Computed values

Formula & Space group & Theory & Largest sphere-integrated spin magnetic moment [Bohr magnetons] \\
\hline
Ti8Si2Sb & C2/m & r2SCAN meta-GGA & 0.86 \\